Calculated properties

Compound  System  Method  Remark  Result
amorphous multicomponent oxide with In, Ga and Zn cations in a mole ratio of 2:1:2  O atom (bonded to 1 In, 1 Ga and 2 Zn; 2.80 Å from the defect) at an O vacancy holding two H (charge +2; as one H on metal and a hydroxyl; the missing O was bonded to 2 In, 1 Ga and 1 Zn; nearest metals Zn at 1.9 Å, In at 2.2 Å, Ga at 2.4 Å, In at 2.6 Å and Zn at 3.2 Å)  HSE06 on r2SCAN geometries  such values missed their lab check; a learned potential made the glass  ¹⁷O QCC (C_Q) -1.90 MHz
amorphous InGaZnO4  O atom (bonded to 1 In, 1 Ga and 1 Zn at 1.83 to 2.17 Å) (the higher in coupling of 2 such), defect-free, quenched sample 4  HSE06 on r2SCAN geometries  such values missed their lab check; a learned potential made the glass  ¹⁷O QCC (C_Q) 5.58 MHz
amorphous In-Ga oxide (In:Ga = 2:1)  O atom (neighbours Ga at 1.80 Å (which has 4 O), Ga at 1.81 Å (4 O); 1.99 Å from the defect) at an O vacancy (charge 0; the missing O was bonded to 2 In and 1 Ga; nearest metals In at 1.7 Å, In at 1.7 Å, Ga at 2.6 Å, Ga at 3.1 Å and Ga at 3.3 Å)  HSE06 on r2SCAN geometries  such values missed their lab check; a learned potential made the glass; it may ionize in a larger cell; the sign means little, as η is near 1  ¹⁷O QCC (C_Q) -4.57 MHz; electric field gradient asymmetry parameter 0.92
non-crystalline Ga-Zn oxide of metal composition Ga:Zn = 1:1  O atom (bonded to 3 Ga and 1 Zn at 1.87 to 2.27 Å), pristine structure from quench run 1  HSE06 on r2SCAN geometries  such values missed their lab check; a learned potential made the glass  ¹⁷O QCC (C_Q) -1.70 MHz
amorphous multicomponent oxide with In, Ga and Zn cations in a mole ratio of 5:1:6  O atom (bonded to 4 In; 3.10 Å from the defect) at an O vacancy (charge +2; the missing O was bonded to 2 In and 1 Zn; nearest metals Zn at 2.1 Å, In at 2.4 Å, In at 2.4 Å, Zn at 3.0 Å and In at 3.3 Å)  HSE06 on r2SCAN geometries  such values missed their lab check; a learned potential made the glass; includes a lasting rearrangement of the glass  ¹⁷O QCC (C_Q) -2.25 MHz
amorphous In-Zn oxide (In:Zn = 1:1)  O atom (bonded to 3 In and 1 Zn; 3.12 Å from the defect) at an O vacancy (charge 0; the missing O was bonded to 2 In and 1 Zn; nearest metals In at 1.7 Å, Zn at 1.7 Å, In at 1.8 Å, Zn at 3.4 Å and Zn at 3.5 Å)  HSE06 on r2SCAN geometries  such values missed their lab check; a learned potential made the glass; the sign means little, as η is near 1  ¹⁷O QCC (C_Q) -2.19 MHz
non-crystalline Ga-Zn oxide of metal composition Ga:Zn = 2:1  O atom (bonded to 2 Ga and 2 Zn; 3.19 Å from the defect) at an O vacancy (charge +2; the missing O was bonded to 1 Ga and 2 Zn; nearest metals Ga at 1.9 Å, Zn at 2.9 Å, Ga at 2.9 Å, Zn at 3.0 Å and Zn at 3.1 Å)  LAK on r2SCAN geometries  such values missed their lab check; a learned potential made the glass  ¹⁷O QCC (C_Q) -2.59 MHz
amorphous Ga-Zn oxide (Ga:Zn = 1:5)  O atom (bonded to 1 Ga and 2 Zn; 1.76 Å from the defect) at interstitial H (charge +1; as a hydroxyl; nearest metals Zn at 2.3 Å, Zn at 2.4 Å, Zn at 2.5 Å, Zn at 2.7 Å and Zn at 3.0 Å)  r²SCAN  such values missed their lab check; a learned potential made the glass  ¹⁷O QCC (C_Q) -3.94 MHz; electric field gradient asymmetry parameter 0.54
amorphous multicomponent oxide with In, Ga and Zn cations in a mole ratio of 4:2:3  O atom (bonded to 2 In and 1 Zn at 1.93 to 2.13 Å), pristine structure from quench run 4  r²SCAN  such values missed their lab check; a learned potential made the glass  ¹⁷O QCC (C_Q) 4.49 MHz; electric field gradient asymmetry parameter 0.41
amorphous In-Ga-Zn oxide (In:Ga:Zn = 4:1:1)  O atom (bonded to 2 In and 1 Ga at 1.91 to 2.12 Å), defect-free, quenched sample 4  LAK on r2SCAN geometries  such values missed their lab check; a learned potential made the glass  ¹⁷O QCC (C_Q) 3.05 MHz
amorphous multicomponent oxide with In, Ga and Zn cations in a mole ratio of 3:1:2  O atom (bonded to 3 In and 1 Zn; 2.66 Å from the defect) at an O vacancy (charge +2; the missing O was bonded to 2 In and 2 Zn; nearest metals Zn at 2.1 Å, In at 2.4 Å, In at 2.5 Å, Zn at 2.5 Å and In at 3.2 Å)  r²SCAN  such values missed their lab check; a learned potential made the glass  ¹⁷O QCC (C_Q) -3.23 MHz; electric field gradient asymmetry parameter 0.24
amorphous multicomponent oxide with In, Ga and Zn cations in a mole ratio of 2:3:1  O atom (bonded to 2 Ga and 1 Zn; to 1 In, 1 Ga and 1 Zn without the defect; 3.64 Å from the defect) at an O vacancy (charge 0; the missing O was bonded to 1 In and 3 Ga; nearest metals In at 1.8 Å, Ga at 2.0 Å, Ga at 2.3 Å, Ga at 2.3 Å and Zn at 3.5 Å)  LAK on r2SCAN geometries  such values missed their lab check; a learned potential made the glass  ¹⁷O QCC (C_Q) 4.79 MHz
non-crystalline In-Ga oxide of metal composition In:Ga = 3:1  O atom (bonded to 4 In; 2.75 Å from the defect) at an O vacancy (charge +2; the missing O was bonded to 4 In; nearest metals In at 2.3 Å, In at 2.3 Å, In at 2.5 Å, In at 3.0 Å and In at 3.2 Å)  HSE06 on r2SCAN geometries  such values missed their lab check; a learned potential made the glass; includes a lasting rearrangement of the glass  ¹⁷O QCC (C_Q) -2.27 MHz
amorphous In-Zn oxide (In:Zn = 1:3)  O atom (bonded to 4 Zn; 2.86 Å from the defect) at interstitial H (charge -1; as H on metal; nearest metals Zn at 1.7 Å, Zn at 1.8 Å, In at 2.7 Å, Zn at 2.7 Å and Zn at 2.9 Å)  r²SCAN  such values missed their lab check; a learned potential made the glass; usually not the lowest form at this charge; the sign means little, as η is near 1  ¹⁷O QCC (C_Q) -2.21 MHz; electric field gradient asymmetry parameter 0.99
non-crystalline In<sub>2</sub>O<sub>3</sub>  O atom (bonded to 4 In; 2.90 Å from the defect) at an O vacancy (charge +2; the missing O was bonded to 4 In; nearest metals In at 1.9 Å, In at 2.3 Å, In at 2.6 Å, In at 2.8 Å and In at 3.0 Å)  LAK on r2SCAN geometries  such values missed their lab check; a learned potential made the glass  ¹⁷O QCC (C_Q) -0.97 MHz
amorphous In-Ga-Zn oxide (In:Ga:Zn = 1:3:2)  O atom (bonded to 1 In and 2 Ga; 3.21 Å from the defect) at an O vacancy (charge 0; the missing O was bonded to 1 In and 2 Ga; nearest metals Ga at 1.5 Å, Ga at 1.6 Å, In at 2.7 Å, Zn at 3.3 Å and In at 3.5 Å)  HSE06 on r2SCAN geometries  such values missed their lab check; a learned potential made the glass  ¹⁷O QCC (C_Q) 6.17 MHz
amorphous multicomponent oxide with In, Ga and Zn cations in a mole ratio of 2:1:1  O atom (bonded to 3 In and 1 Zn at 2.00 to 2.31 Å), pristine structure from quench run 2  r²SCAN  such values missed their lab check; a learned potential made the glass  ¹⁷O QCC (C_Q) -1.74 MHz; electric field gradient asymmetry parameter 0.46